Q: What does r²SCAN give for Ba3Mg2 intermetallic in P4/mmm, No. 123?
A: The mean atomic volume is 47.0 A^3/atom.

Task: estimate the GGA-PBEsol result for a neutral Al vacancy defect (site 2 of 4) in In3Al4P4Sb3 in R3m, No. 160 (42-atom cell, chemical potentials of the pure elements).
Answer: E_f 0.68 eV

Task: estimate the MS-PBEl result for InAl5 intermetallic in P4/mmm, No. 123.
Answer: DOS near E_F (about ±0.4 eV) 0.442 states/eV per atom

Q: What does GGA-PBEsol give for a neutral Sb vacancy defect in titanium tantalum antimonide (Ti5TaSb2) in P-4m2, No. 115 (supercell size: 32 atoms)?
A: The DOS near E_F (about ±0.4 eV) is 1.218 states/eV per atom.

Q: What does MACE-MPA-0 (machine-learned potential) give for Rb2Na2Cu2SbP in Pm, No. 6 (remark: doubtful)?
A: The VRH shear modulus G is 10.65 GPa, the isotropic Young's modulus in the Voigt–Reuss–Hill (VRH) scheme is 28.09 GPa, the highest zone-center phonon frequency of the computed cell is 332.9 1/cm, the ν_VRH is 0.318, the polycrystalline P-wave velocity is 3.233 km s⁻¹ and the transverse sound velocity v_t of the polycrystalline aggregate is 1.669 km s⁻¹.

Q: What does HSE give for the (10-10) surface plane of CoAuCu4Sn6 intermetallic in P-3m1, No. 164 (7.1-Å-thick slab)?
A: The electron work function is 4.20 eV.

Q: What does r2SCAN+SOC give for a substitutional Si impurity at the C site in La6In2CO in Fm-3m, No. 225 (site fraction 1/4) (remark: doubtful)?
A: The ΔE_sub is 1.28 eV.

Q: What does GGA-PBEsol give for the (101) surface plane of PtSi (platinum silicide) in I4/mcm, No. 140 (8.0-Å-thick slab)?
A: The electron work function is 4.73 eV.
In experiments on PtSi (Pnma), the work function is 5.4 eV (approximate mid-value of reported values).

Task: estimate the HSE result for the (010) surface plane of scandium niobium boride (ScNb2B4) in Immm, No. 71 (5.0-Å-thick slab) (remark: doubtful: it includes the strain energy of another functional's geometry).
Answer: surface formation energy 4.05 J/m²

Q: What does LDA give for the CdInAsS(11-20) surface in R3m, No. 160 (8.5-Å-thick slab)?
A: The ionization potential (IP) is 5.61 eV.

Task: estimate the LMBJ result for a substitutional Bi impurity at the Cd site in wurtzite-stannite Cu2CdSiS4 (site fraction 1/4).
Answer: total spin magnetic moment of the cell 1 μB and maximum site-projected spin moment 0.415 μB

Q: What does SevenNet-l3i5 (machine-learned potential) give for a substitutional Sn impurity at the As site (site 2 of 3) in calcium titanium nickel arsenide (Ca2TiNi3As4) in C222, No. 21 (site fraction 1/12)?
A: The ΔE_sub is 0.65 eV.

Task: estimate the r²SCAN result for the In2CrTeO8(010) surface in Cmmm, No. 65 (10.3-Å-thick slab).
Answer: ionization potential (IP) 6.66 eV

Q: What does HSE06+D3(BJ) give for Sn substituting for Ta in 1T-TaS2 in P-3m1 (1 in 18)?
A: The ΔE_sub is 2.58 eV.

Q: What does r²SCAN give for ordered Si0.375Ge0.625O2 in P1, No. 1?
A: The mean atomic volume is 12.6 A^3/atom.

Task: estimate the GGA-PBEsol result for Cd3Zn2SeTe4 in Cm, No. 8.
Answer: mean atomic volume 30.4 A^3/atom